First-principles data

Within r2SCAN+rVV10, the reaction O-Ga(NMe2)2* + NH3 → O-Ga(NH2)(NMe2)* + HNMe2 (co-reactant's ligand exchange; following O-H* + Ga(NMe2)3 → O-Ga(NMe2)2* + HNMe2; the grafted Ga is bonded to one O and one OH of the surface) on α-cristobalite SiO₂(101) surface with 4.9 single silanol groups/nm² (slab area 1.63 nm² per cell) (remark: the saddle covers only a later part of the step) is found to have a zero-point correction to the activation barrier (from the adsorbed state) of -0.03 eV and a zero-point correction to the transition-state energy (relative to the separated reactants) of 0.10 eV.
The etch step (*N)(*O)2Si(OH) + H2O(g) → (*O)2Si(OH)2 + *NH (H2O breaking the Si-N back bond) on amorphous Si2N2O with 1.7 NH2, 3.4 OH and 3.4 NH per nm² (at the Si that starts bonded to O at 1.62, O at 1.63, O at 1.63 and N at 1.71 Å, whose 1.71 Å bond breaks, 1.18 nm² cell) was studied in r2SCAN+rVV10 (remark: one patch of a glass that a learned potential made; one site of one small amorphous model; the surface is metastable, as it has a lower form), where its Hirshfeld charge of the reacting Si atom (at the transition state) equals 0.54 e, its Hirshfeld charge of the reacting O atom (at the transition state) equals -0.26 e and its Hirshfeld charge of the reacting H atom (at the transition state) equals 0.08 e.
Within DFT-PBEsol, Nb₅B₆ in Cmmm (a < b setting) (remark: not checked against measurements) is found to have a Fermi surface area summed over both spins of 24.8 Å⁻², a mean Fermi velocity of 6.35 ×10⁵ m/s and a density of states at the Fermi level of 0.277 states/(eV atom).
A free-standing 1.11 nm thick (001) film of NiSi in Pnma (16 atomic layers, both faces Si-terminated and cut 0.59 Å above the next Ni layer, with 5.9 O atoms/nm² adsorbed in an ordered layer on the top face, 300 K, current along [100]) was studied in RPBE on rescaled r2SCAN geometries (remark: not checked against measurements), where its ballistic conductance per width equals 6.87 G₀/nm, its ballistic conductance per cross-sectional area equals 0.470 ×10¹⁵ S/m², its ratio to the bulk's ballistic conductance per area equals 0.738, its ratio to the bulk's conductivity (at the same constant relaxation time) equals 0.463 and its ratio to the clean film's ballistic conductance (along the same crystal direction) equals 1.13.
The reaction O-H* + Si2Cl6 → O-Si(SiCl3)Cl2* + HCl (first ligand exchange; SiCl3 = trichlorosilyl) on hydroxylated hexagonal La₂O₃(0001) (10.0 OH nm⁻²) (periodic surface cell, 1.20 nm²) was studied in r2SCAN+rVV10, where its zero-point correction to the adsorption energy before reaction equals 0.06 eV and its zero-point correction to the reaction energy (from the separated reactants to the separated products) equals -0.12 eV.
Within HSE06 (partly with r2SCAN force constants) + T-matrix, Pb on In's site in ZnInGaO4 in R3m (ordered model, charge +1) (remark: not checked against measurements; the defect's scattering is probably a little low; a charged defect's resonance can depend on the cell's size; the real, disordered material conducts heat much less well) is found to have a lowest resonant phonon-scattering frequency (sharp or broad, from the scattering phase shifts) of 2.3 THz.
Within DFT-r2SCAN, the Fᵢ defect in TiB₂ in P6/mmm (lowest-energy site, F coordinated by 1 B and 3 Ti) is found to have a Bader charge of F of -0.91 e and a Bader volume of F of 6.9 Å³.
Within harmonic transition-state theory on rev-vdW-DF2, the surface reaction C₂H₆_ads → C₂H₅_ads + H_ads on RuAl(110), Al/Ru termination (remark: this method missed its lab check on barriers) is found to have a log10 of the forward rate constant in s⁻¹ (200 °C) of 7.1, a log10 of the forward rate constant in s⁻¹ (300 °C) of 8.1, a log10 of the forward rate constant in s⁻¹ (400 °C) of 8.8, a log10 of the backward rate constant in s⁻¹ (300 °C, per site at unit coverages) of 6.7 and a log10 of the reaction probability per collision from the gas (300 °C) of -3.5.
Within DFT-r2SCAN, C trapped at a vacancy of Si in RhSi in Pnma (C next to 5 Rh, including the vacancy's formation, C taken from diamond, removed Si referred to the pure element) (remark: not checked against measurements) is found to have a solution energy (without zero-point energy) of 4.21 eV.
Be migration by the interstitial mechanism in V2AlC in P63/mmc was studied in RPBE on r2SCAN geometries (remark: not checked against measurements), where its migration barrier (within the (001) plane) equals 0.93 eV, its upper bound on the migration barrier (in all three dimensions) equals 3.31 eV and its solution energy at the highest saddle (against bulk Be) equals 2.76 eV.
Within r2SCAN on HSE06 geometries, C(O)–F(O) in ordered Hf₀.₅Zr₀.₅O₂ in Pc (polar orthorhombic phase, Hf and Zr in alternate (001) planes, charge -2, spin 1/2, on the O site with 1 Hf and 2 Zr at a mean 2.11 Å and the O site with 2 Hf and 2 Zr at a mean 2.19 Å, about C1 symmetry, nucleus: O with 2 Hf at 2.13 to 2.18 Å and 2 Zr at 2.14 to 2.18 Å, 2.18 Å from the atom with the most spin) is found to have a quadrupole coupling eQVzz/h of ¹⁷O of -0.90 MHz and a net spin on the atom (in its Voronoi cell) of 0.079 electrons.
Within HSE06 ΔSCF on r2SCAN+rVV10 geometries, a Cl atom (bonded to Si, and to In of the surface) of intact adsorbed SiMe3Cl on clean (110)-oriented InP surface (surface coverage 0.68 nm⁻²) (remark: not checked against measurements) is found to have a core-level Cl 2p3/2 binding-energy shift (relative to Cl bonded to Si in gaseous SiMe3Cl) of -0.44 eV.
Within DD-r2SCAN, Si(Hf)–Ti(Hf) in hafnon (HfSiO₄) (ground-state structure at each charge state q) (remark: the supercell may bias an open shell's anisotropy; not checked against measurements) is found to have a slope of the formation energy with tensile biaxial strain in the (001) plane (charge -1, Fermi level at the valence band top) of 393 meV/%, a slope of the formation energy with tensile strain under uniaxial stress along [100] (charge -1, Fermi level at the valence band top, minimum over orientations) of 125 meV/% and a slope of the formation energy with tensile strain under uniaxial stress along [100] (charge -1, Fermi level at the valence band top, maximum over orientations) of 248 meV/%.
a parallel bilayer of Bi2Se3 midway between AbCaB CaBcA and AbCaB AbCaB stacking (anion positions in capital letters, lowest atomic plane first) was studied in HSE06-D3(BJ) on r2SCAN+rVV10 geometries (remark: not checked against measurements; sensitive to the layer spacing, which this method didn't relax), where its energy relative to AbCaB CaBcA stacking equals 64.44 meV per unit cell.
Within optB88-vdW//rev-vdW-DF2, CH₂OH adsorbed on the (0001) face of ruthenium after preadsorption of 1.9 C5H4CH3 groups per nm² (cell cross-section 1.59 nm^2) (remark: the same calculation in rev-vdW-DF2 missed its lab check on clean surfaces) is found to have a formation energy (against CH4(g), H2O(g) and H2(g)) of 0.84 eV.
ZnO in P63mc (wurtzite structure, under a constant hydrostatic pressure of 4 GPa, in tension along [0001], other stresses relaxed, stress and strain counted from the hydrostatic state) was studied in DFT-r2SCAN, where its true tensile stress (at 1% tensile strain) equals 1.43 GPa, its true tensile stress (at 2.5% tensile strain) equals 3.77 GPa, its true tensile stress (at 5% tensile strain) equals 8.03 GPa, its true tensile stress (at 7.5% tensile strain) equals 12.9 GPa, its true tensile stress (at 10% tensile strain) equals 18.4 GPa and its true tensile stress (at 12.5% tensile strain) equals 23.7 GPa.
the reaction MoCp(CO)2(NO)* → Mo(cyclo[CCHCHCHCH])(CO)2(NO)* + H* on Mo(321) was studied in harmonic transition-state theory on optB88-vdW//rev-vdW-DF2 (remark: the same calculation in rev-vdW-DF2 missed its lab check on barriers; an adsorbate's ring lies on the surface, and has nearly left its metal; it probably has a faster way to split), where its log10 of the backward rate constant in s⁻¹ (300 °C, per site at unit coverages) equals -2.2.
Within DFT-r2SCAN, W-site B in amorphous W₃₆Si₁₄N₅₀ (site average) (remark: not checked against measurements; a learned potential made the glass; some hops don't start from their lowest state; sites were chosen for an easy hop of the host's atom) is found to have a barrier to hop into a neighbouring W vacancy of 1.35 eV.
Pt(MeCp)Me3 adsorbed on GaN(0001), with OH on three in four of the top Ga atoms and H2O on the rest (molecularly adsorbed at 0.95 per nm²) was studied in r2SCAN+rVV10 (remark: the slab has an unscreened polarization field; the surface is metastable, as it has a lower form), where its shortest nonbonded distance from adsorbate H to surface H equals 1.99 Å and its largest change in Pt-C bond length on adsorption equals -0.015 Å.
Within CCSD(T)//ωB97X-D3(BJ), the gas-phase dissociation AlMe2(OCH2CF3) → AlMe2 + OCH2CF3 (remark: not checked against measurements) is found to have a bond dissociation energy at 0 K of 5.29 eV.
Within DFT-r2SCAN, an O atom (bonded to 2 In and 2 Ga; 3.29 Å from the defect) at interstitial H (charge -1; as a hydroxyl; nearest metals Ga at 2.4 Å, In at 2.6 Å, Ga at 2.7 Å, Ga at 2.8 Å and Ga at 3.1 Å) in amorphous In-Ga-O with In:Ga = 1:2 (remark: not checked against measurements; a learned potential made the glass; metals trap two of the electrons, and in HSE06 such forms are almost never as stable as charge +1; includes a lasting rearrangement of the glass; without the cell's charged background, about 0.2 eV higher per unit of positive charge; with the core hole its sign may differ) is found to have an initial-state O 1s binding-energy shift (relative to its element's mean in the defect-free film) of -0.36 eV and an initial-state O 1s binding-energy shift (relative to the same atom without the defect) of 0.00 eV.
Within r2SCAN on HSE06 geometries, Ga(Al)–Oᵢ in alpha-Al₂O₃ in R-3c (charge -1, spin 1/2, about C1 symmetry, nucleus: Al with 6 O at 1.84 to 2.04 Å, 2.73 Å from the atom with the most spin) (remark: this charge is never the stable one) is found to have a quadrupole coupling eQVzz/h of ²⁷Al of -7.21 MHz and a net spin on the atom (in its Voronoi cell) of -0.005 electrons.
An O atom (bonded to 3 Si at 1.71 to 1.87 Å; 2.3 Å from the defect's centre; 0.5 Å into the 4H-SiC from the interface) at a Si vacancy (charge +1; spin moment 1 μB; 2.2 Å into the 4H-SiC from the interface) in a stack of SiO2 on 4H-SiC(11-20) was studied in PBEsol ΔSCF on HSE06 geometries (remark: atoms' shifts narrowly missed their lab check; one small model of the interface; the mean of any spin-split line; includes a wider rearrangement of the stack; atoms move off their sites; includes this model's interface dipole), where its core-level O 1s binding-energy shift (relative to the mean line inside the amorphous SiO2 without the defect) equals 1.19 eV.
the Co(CO)₃(NO)/CoSi(100) adsorption system (Co/Si-terminated, 2.6 N(CH₃)₂/nm² preadsorbed) (cell cross-section 1.17 nm^2) was studied in optB88-vdW//rev-vdW-DF2 (remark: the same calculation in rev-vdW-DF2 missed its lab check on clean surfaces; a pose with a barely broken bond is lower; an adsorbed state may be short-lived; it may split as it lands), where its adsorption energy (negative if bound) equals -2.07 eV.